When the sublimation 1/2 Cd2(C7H14NS2)4(s) → CdC14H28N2S4(g) (C7H14NS2 has SMILES CC(C)N(C(=S)[S-])C(C)C) (molecular solid, P21/c, 2 f.u. per primitive cell) is calculated with rev-vdW-DF2 (remark: this method missed its lab check on differences between like compounds; probably too high, as the crystal has no thermal expansion or disorder), the sublimation entropy at 298 K and 1 bar is 268 J/(mol K). We ran rev-vdW-DF2 on the sublimation 1/2 In2(C5H9O2)2(C4H9)4(s) → InC13H27O2(g) (C5H9O2 has SMILES [O-]CC1CCCO1, C4H9 has SMILES [CH2-]C(C)C) (hypothetical molecular solid isotypic with the aluminum analogue, P-1, Z(primitive) = 1) (remark: this method missed its lab check on differences between like compounds; probably too high, as the crystal has no thermal expansion or disorder) and found that its sublimation entropy at 298 K and 1 bar is 253 J/(mol K).